Formula & Space group & Method & ΔH$_f$ [eV atom⁻¹] \\
\hline
ZrNbBSi & R3m & PET-OMat-S (machine-learned potential) & -0.50 \\